formula	symmetry	case	theory	remark	result
gas-phase ion-pair formation e⁻ + GaMe2(OMe) → GaMe2⁺ + OCH3⁻ + e⁻	-	-	r2SCAN-D4//ωB97X-D3(BJ)	not checked against measurements	thermodynamic threshold (T = 0 K) 8.47 eV
dipolar dissociation (DD) channel e⁻ + InClBr2 → Br⁻ + [InClBr]⁺ + e⁻ (gas phase)	-	-	r2SCAN-D4//ωB97X-D3(BJ)	not checked against measurements	thermodynamic threshold (T = 0 K) 7.88 eV
decomposition of surface-bound Ta(CH3)Cl2 to surface-bound TaCl2 and CH3 on silicon-terminated TaSi2(10-12)	-	-	r2SCAN+rVV10//rev-vdW-DF2	the same calculation in rev-vdW-DF2 missed its lab check; the surface itself rearranges	reaction barrier measured from the adsorbed reactant 0.84 eV
crystalline germanium (Fd-3m) doped to 1.4×10²¹ cm⁻³ with substitutional bismuth (3.12 atomic percent)	-	periodic array of neutral dopants, at the undoped r2SCAN lattice, no spin-orbit coupling, conduction band edge taken at L	r²SCAN	the same calculation in HSE06 missed its lab check	rigid-band blue shift of the absorption edge of the undoped host at the same electron density 0.639 eV; optical effective mass for the same electron doping modeled by a rigid Fermi-level shift in the undoped host 0.202 mₑ; unscreened plasma energy Ep for an equal density of conduction electrons in the frozen band structure of the undoped crystal 3.05 eV
amorphous SiO2 with 4.1 OH per nm²	-	reaction O-H* + MoF6 → O-MoF5* + HF at a full inhibitor layer of butylphosphonic acid (bound by BuPO3H2 + OH* → PC4H10O3* + H2O; 3.4 per nm²), 1.45 nm² cell	HSE06-D3(BJ)//r2SCAN+rVV10	not checked against measurements; one patch of a glass that a learned potential made; the slab has a lower form	saddle-point energy relative to the isolated reactants 2.17 eV; activation energy from the adsorbed state 2.80 eV; energy change of reaction from isolated reactants to adsorbed products 1.56 eV; overall reaction energy, separated reactants to separated products 1.38 eV
P42/mnm phase of SnO2 containing 1.7×10²¹ antimony atoms per cm³ in place of 6.25% of its tin atoms	-	periodic array of neutral dopants, at the undoped r2SCAN lattice, no spin-orbit coupling	TASK on r2SCAN geometries	not checked against measurements	ΔE_VBM (doped minus undoped, host cores aligned) -0.065 eV; band-unfolding weight of the VBM state 99 %; fraction of the valence band edge state on antimony 0.0 %; CBM shift upon doping, with host-core alignment -0.319 eV; fraction of spectral weight preserved at the conduction band edge 96 %; Sb character at the bottom of the conduction band 8.8 %
WC	P-6m2	randomly placed S atoms on C sites, 2.9 per 100 lattice sites, or 6% of the C sites	r2SCAN on PBEsol geometries	-	N(EF) 0.10 states/(eV atom)
clean (111) face of CoSi2 exposing a Si-Co-Si triple layer	-	reaction HfCl4 → HfCl3* + Cl*, 1.10 nm² cell, gas at 10 Pa	transition-state theory on r2SCAN+rVV10	this method missed its lab check on sticking probabilities; a higher saddle may lie on the way; an unconfirmed saddle; with estimated vibrations	Arrhenius activation energy Ea with the adsorbed state as initial state, T = 250 °C 0.11 eV; lg(A/s⁻¹) for the forward reaction of the adsorbed reactant, T = 250 °C 13.1; log10[k(250 °C)/s⁻¹] for the adsorbed precursor state reacting 12.1; lg(k_rev/s⁻¹), T = 250 °C 11.0; log10 of the one-way (forward) rate per site in s⁻¹ at 250 °C, with no reverse reaction 4.1
surface-fluorinated monoclinic HfO2(-111) (F coverage: 18.3 atoms/nm²)	-	reaction Hf(C2H5)3* + F* → Hf vacancy + HfF(C2H5)3(g) at a top Hf atom (originally bonded to already come out onto the surface, 6.3 Å from its site, and has 6 F), in a rebuilt form of the surface, 1.31 nm² cell	rev-vdW-DF2//r2SCAN+rVV10	not checked against measurements; the surface has many rebuilt forms, and lower ones may exist; the surface is metastable, as it has a lower form	E_des of the etch product 2.19 eV
amorphous InGaZnO4 of low density (4.75 g/cm³)	-	O atom (bonded to 1 In and 2 Zn; 2.81 Å from the defect) at an O vacancy holding one H (charge -1; as H on metal; the missing O was bonded to 2 Ga and 1 Zn; nearest metals Zn at 1.7 Å, Ga at 1.7 Å, Ga at 2.9 Å, Ga at 3.5 Å and In at 3.8 Å)	HSE06 on r2SCAN geometries	such values missed their lab check; a learned potential made the glass; metals trap two of the electrons, and in HSE06 such forms are almost never as stable as charge +1	¹⁷O QCC (C_Q) 5.78 MHz
a free-standing (-101) film of 8 cation layers cut from monoclinic (P21/c) ZrO2	-	with 2 H2O taken up on each face per 35 Å² cell	PBEsol on r2SCAN+rVV10 geometries	not checked against measurements; sensitive to the arrangement of H	abs. face-to-face vacuum-level offset 0.00 eV
isolated neutral Si–Ti atom pair	-	lowest electronic state found, head-on collision, by centre-of-mass energy	scalar-relativistic ωB97M-V	not checked against measurements	distance of closest approach at 1 eV 1.743 angstrom; distance of closest approach at 3 eV 1.625 angstrom; distance of closest approach at 10 eV 1.419 angstrom; distance of closest approach at 30 eV 1.181 angstrom; distance of closest approach at 100 eV 0.927 angstrom; distance of closest approach at 300 eV 0.671 angstrom
Sn_Ga + H near the interface of amorphous SiO2 on amorphous InGaZnO4	-	0.2 Å into the amorphous InGaZnO4 from interface 1	r²SCAN	one site in one model; not checked against measurements	passivation reaction energy referenced to H2 molecules, with the Fermi level at mid-gap of amorphous InGaZnO4 (negative = exothermic) -1.28 eV
a-Al2O3 (7.2 OH/nm²)	-	reaction O-[C3H9Si]* + AlMe2(OiPr) → O-AlMe(OiPr)* + [C3H9Si]Me (AlMe2(OiPr) = isopropoxodimethylaluminium) at a full inhibitor layer of (dimethylamino)trimethylsilane (bound by SiMe3(NMe2) + H* → SiC3H9* + C2H7N; 2.7 per nm²), 1.11 nm² cell, gas at 10 Pa	transition-state theory on HSE06-D3(BJ)//r2SCAN+rVV10	not checked against measurements; one patch of a glass that a learned potential made; the slab has a lower form; with estimated vibrations	log10[k(250 °C)/s⁻¹] for the adsorbed precursor state reacting -1.5
CH2CHCH(CH2)O/Ir(111)	-	-	rev-vdW-DF2	-	adsorbate net charge from Bader charge analysis -0.57 e; change in work function due to adsorption of one adsorbate per 1.03 nm² -0.58 eV; ω_max of the adsorbate (harmonic) 3020 cm^-1
Al3Sc	Pm-3m	carbon trapped by the aluminum vacancy, C next to 3 Al and 2 Sc	r²SCAN	rough, from a coarse k-mesh	relaxation volume 7.1 Å³
layered hexagonal GaN doped with 8.33 cat% La, held flat	-	stress-free, one quasi-random Ga44La4N48 cell	r2SCAN+rVV10	-	mean Ga charge state from Bader partitioning, positive for electron loss 1.67 e; mean La charge state from Bader partitioning, positive for electron loss 1.84 e; mean N charge state from Bader partitioning, positive for electron loss -1.69 e
TiN	-	N-vacancy-assisted migration of N-site As, path: the lowest for long-range travel	GGA-PBEsol	a rival form or path lies close; not checked against measurements	minimum eigenvalue of ΔPij = Pij(saddle) − ⟨Pij(ground state)⟩, averaged over orientations, P being the elastic dipole tensor (positive for expansion) 4.3 eV; middle principal value of the elastic dipole difference between the transition state and the orientational average of the ground state, positive for expansion 8.7 eV; largest principal value of the saddle-point elastic dipole tensor relative to the orientationally averaged ground-state dipole tensor (positive for lattice expansion) 23.4 eV
monoclinic HfO2	-	vacancy on the O sublattice, charge -1, spin 1/2, on the O site with 4 Hf at a mean 2.20 Å, about C1 symmetry, nucleus: Hf with 6 O at 2.02 to 2.29 Å, 3.27 Å from the atom with the most spin	HSE	hardly checked against measurements for such a metal; the orbital term is left out, and may be large; the isotropic part lacks core polarization	smallest-magnitude principal value of the ¹⁷⁷Hf hyperfine tensor 2.64 MHz; intermediate-magnitude principal value of the ¹⁷⁷Hf hyperfine tensor -5.17 MHz; ¹⁷⁷Hf principal hyperfine coupling constant (largest in magnitude) -10.4 MHz
gaseous AsH2(OH)	-	name: hydroxyarsine	ωB97M-V without VV10//ωB97X-D3(BJ)	-	dipole moment μ 1.64 D
surface reaction CO(a) → C(a) + O(a) on the Ru(0001) facet	-	-	RPBE//rev-vdW-DF2	not checked against measurements	ΔEr (each adsorbed species calculated separately) 0.21 eV
the reactant complex of the gas-phase silylation ScCl3 + SiH4 → Sc(SiH3)Cl2 + HCl	-	singlet	ωB97X-D3(BJ)	-	d(H–Cl) for the bond formed by the reaction 3.18 angstrom; bond order (Mayer) of the H–Cl bond formed on going from reactants to products 0.00
bare Co(0001)	-	Cl atom (bonded to 3 Co of the surface; one of 2 alike) of reacted Cl2 (split into 2 × Cl (on Co)), coverage 1.19 per nm²	PBEsol ΔSCF on r2SCAN+rVV10 geometries	not checked against measurements; other products may be lower	Cl 2p3/2 binding energy shift relative to Cl bonded to Cl in gas-phase Cl2, after adding the work function of the adsorbate-free surface -4.08 eV
AlN	-	vacancy on the N sublattice, charge +2, spin 1/2, about C3v symmetry	r2SCAN on HSE06 geometries	-	N↑ − N↓ summed over all Al atoms 0.70 electrons; N↑ − N↓ summed over all N atoms 0.30 electrons
H segregant at the N-terminated Rh(111)/WC-type TaN(0001) coincidence interface	-	one solute atom per 1.00 nm², matched at 16:13 surface cells, rotated by 13.9°, TaN strained by 1.5% and 1.5%	r²SCAN	this method missed its lab check; an idealized interface, with no sites tried inside the TaN; the host has moments that may be an artifact; the fracture surfaces are metastable	change in Griffith work of interfacial separation per solute atom (Rice-Wang, negative if embrittling), solute on the TaN fracture surface -1.32 eV; change in ideal work of separation per unit area on solute segregation, solute remaining on the TaN surface -0.21 J/m2
Si(111) with one H bonded to every outermost Si atom	-	etch step (*Si)3SiH + H2O(g) + H2O(g) → (*Si)2SiH(OH) + *SiH + H2O(g) (H2O breaking the Si-Si back bond, with a second H2O as the proton's relay), 1.15 nm² cell	r2SCAN+rVV10	-	new Si–O bond length in the product 1.67 angstrom; new Si–H bond length in the product 1.50 angstrom
Pca21-phase HfO2 with tin on 6.25% of its cation sites and charge-uncompensated vacancies on 3.12% of its O sites	-	stress-free, one quasi-random Hf30Sn2O62 cell	HSE	not checked against measurements	arithmetic mean of the Voigt and Reuss bulk moduli 190 GPa; modulus of rigidity (Hill average) 105 GPa
NH_ads → H_ads + N_ads on NiSi2(111), Si-terminated	-	-	harmonic transition-state theory on optB88-vdW//rev-vdW-DF2	the same calculation in rev-vdW-DF2 missed its lab check on barriers	lg(k_fwd/s⁻¹) at 200 °C 1.6; lg(k_fwd/s⁻¹) at 300 °C 3.6; lg(k_fwd/s⁻¹) at 400 °C 5.1; log10 of the reverse reaction rate per site in s⁻¹ at unit coverages and 300 °C 8.0
amorphous In-Ga-Zn oxide (In:Ga:Zn = 1:3:6)	-	Zn atom (bonded to 3 O; to 4 O without the defect; 2.92 Å from the defect) at an O vacancy (charge +2; the missing O was bonded to 1 Ga and 3 Zn; nearest metals Ga at 2.1 Å, Zn at 2.4 Å, Zn at 2.4 Å, Zn at 2.6 Å and Zn at 2.9 Å)	HSE06 on r2SCAN geometries	such values missed their lab check; a learned potential made the glass; includes a lasting rearrangement of the glass	⁶⁷Zn NMR quadrupolar coupling parameter C_Q 41.4 MHz
AlSb	-	Al-site Ru, in the growth that favours it most, with chemical potentials relative to the elements of -1.3 eV for Ru and -0.48 eV for Al	r2SCAN+rVV10 with HSE06 band edges	not checked against measurements	formation energy (charge +1, Fermi level at VBM) 2.77 eV; formation energy (charge 0, Fermi level at VBM) 3.46 eV; formation energy (charge -1, Fermi level at VBM) 4.73 eV; formation energy (charge -2, Fermi level at VBM) 6.08 eV; formation energy (charge -3, Fermi level at VBM) 8.37 eV; formation energy for EF in the middle of the band gap 3.46 eV
GaN	-	interstitial Al, charge +3, no free-carrier scattering, 1e20 defects/cm³	r2SCAN + T-matrix and Boltzmann transport	this method missed its lab check on dopants that give free carriers; the defect's scattering is probably a little low	mean phonon-defect scattering rate at 1 THz (force-constant perturbation only) 0.28 ns⁻¹; mean phonon-defect scattering rate at 1.5 THz (force-constant perturbation only) 1.7 ns⁻¹; mean phonon-defect scattering rate at 2 THz (force-constant perturbation only) 7.1 ns⁻¹; mean phonon-defect scattering rate at 3 THz (force-constant perturbation only) 88 ns⁻¹; mean phonon-defect scattering rate at 4 THz (force-constant perturbation only) 160 ns⁻¹; mean phonon-defect scattering rate at 6 THz (force-constant perturbation only) 140 ns⁻¹
HfN	Fm-3m	randomly placed Cl atoms on N sites, 5.8 per 100 lattice sites, or 12% of the N sites, atoms at rest, averaged over directions	PBEsol + Kubo-Greenwood	not checked against measurements	residual resistivity ρ0 32.8 uOhm cm; ratio of residual resistivity ρ0 to defect content 5.7 μΩ cm per % of sites